Calculated properties

Crystal; Symmetry; Case; Method; Result
TiMoSe2; P-3m1; -; PBE; "near-Fermi-level density of states (DOS, window half-width ≈ 0.2 eV) 0.778 states/eV per atom; mean carrier speed at the Fermi energy 3.503 10⁵ m/s"
PrAlSn; I4₁md, no. 109; +3% equibiaxial strain in (001); rSCAN; "near-Fermi-level density of states (DOS, window half-width ≈ 0.2 eV) 1.250 states/eV per atom; spin polarization ratio near the Fermi energy 75.39 %; largest local spin magnetic moment μ_spin 2.186 μB"
Li₂CdPb; F4̄3m, no. 216; -; PBE+D3(BJ); near-Fermi-level density of states (DOS, window half-width ≈ 0.2 eV) 0.169 states/eV per atom
PdNiGeSi; Pmn2₁, no. 31; -; PBE; near-Fermi-level density of states (DOS, window half-width ≈ 0.2 eV) 0.278 states/eV per atom
TaWS₄; P6̄m2, no. 187; +0.5% equibiaxial strain in (0001); optB88-vdW; "near-Fermi-level density of states (DOS, window half-width ≈ 0.2 eV) 0.405 states/eV per atom; E(ε) − E(0) 0.770 meV per atom; avg. in-plane stress (+ = tension) 1.325 GPa"
GaTe; F4̄3m, no. 216; -; r²SCAN; "near-Fermi-level density of states (DOS, window half-width ≈ 0.2 eV) 0.846 states/eV per atom; mean carrier speed at the Fermi energy 4.279 10⁵ m/s"
Zr2P; P-62m; -; RPBE; near-Fermi-level density of states (DOS, window half-width ≈ 0.2 eV) 0.738 states/eV per atom
AgInSi; I4mm, no. 107; -; revPBE; "near-Fermi-level density of states (DOS, window half-width ≈ 0.2 eV) 0.407 states/eV per atom; mean carrier speed at the Fermi energy 10.40 10⁵ m/s"
NbMoN₂I₂; P6̄m2, no. 187; -; LDA; near-Fermi-level density of states (DOS, window half-width ≈ 0.2 eV) 0.702 states/eV per atom
ordered NiGe₀.₂₅Si₀.₇₅; Amm2, no. 38; -0.75% equibiaxial strain in (001); LDA; "near-Fermi-level density of states (DOS, window half-width ≈ 0.2 eV) 0.276 states/eV per atom; E(ε) − E(0) 1.272 meV per atom; avg. in-plane stress (+ = tension) -2.510 GPa"
WC-type CrC; -; -2% equibiaxial strain in (0001); PBEsol; "near-Fermi-level density of states (DOS, window half-width ≈ 0.2 eV) 0.286 states/eV per atom; mean carrier speed at the Fermi energy 4.091 10⁵ m/s; E(ε) − E(0) 15.54 meV per atom; avg. in-plane stress (+ = tension) -15.79 GPa"
CsScBr₂Cl; P4/mmm, no. 123; -; rev-vdW-DF2; near-Fermi-level density of states (DOS, window half-width ≈ 0.2 eV) 0.577 states/eV per atom
ScTa; P3̄m1, no. 164; constrained to the TiTa lattice; PBE; "near-Fermi-level density of states (DOS, window half-width ≈ 0.2 eV) 1.082 states/eV per atom; mean carrier speed at the Fermi energy 2.481 10⁵ m/s"
LaTi₂BiO₆; Cm, no. 8; -; PBEsol; near-Fermi-level density of states (DOS, window half-width ≈ 0.2 eV) 0.217 states/eV per atom
Cr3Co3Ir2; P-6m2; -; RPBE; near-Fermi-level density of states (DOS, window half-width ≈ 0.2 eV) 1.009 states/eV per atom
Ta; Fm3̄m, no. 225; -; optB86b-vdW; "near-Fermi-level density of states (DOS, window half-width ≈ 0.2 eV) 1.217 states/eV per atom; mean carrier speed at the Fermi energy 5.632 10⁵ m/s"